Calculations on tetragonal YTiInAl (space group No. 99) with GGA-PBEsol (remark: not the ground state) yield a net magnetization of 0.19 μB/atom.
Calculations on tetragonal Na$_2$MgSbH (space group No. 123) with HSE06 yield an electronic DOS in a window of about ±0.2 eV centered on the Fermi energy of 0.096 states/eV per atom.
Calculations on orthorhombic Al$_4$P$_2$AsSb (space group No. 38) ((001)-plane biaxial strain: -1.5%) with r²SCAN yield a lowest q = 0 optical phonon frequency ν$_{opt}$ (minus sign if imaginary) of 60.56 cm-1, a mean κ$_{lat}$ (T = 300 K) of 40.92 W m⁻¹ K⁻¹ and a Tr(κ$_L$)/3 at 300 K with zero isotopic mass variance of 41.66 W m⁻¹ K⁻¹.
With WC, we obtain for trigonal Fe$_2$Al$_3$ (space group No. 164) (remark: not the ground state) an electronic DOS in a window of about ±0.2 eV centered on the Fermi energy of 0.771 states/eV per atom, a spin polarization near E$_F$ of -53.05 % and a maximum atom-resolved spin moment of 1.746 Bohr magnetons.